Calculated properties

α-cristobalite SiO2(101) surface with 4.9 single silanol groups per nm², band of the antisymmetric Si-N stretch of N bonded to two C and Si (mixed with the symmetric N-C stretch of CH3 bonded to N; one mode per cell) at the reacting site after the step O-SiMe3* + SiH(NMe2)3 → O-SiH(NMe2)2* + SiMe3(NMe2) (earlier: SiMe3(NMe2) binds at O-H and loses NMe2 as HNMe2), 1.6 nm² supercell by PBEsol (remark: not checked against measurements; the product may have lower forms; less sure, as it couples to atoms that were held; rough, from few k-points) -> IR intensity per cell summed over both in-plane directions 56 km/mol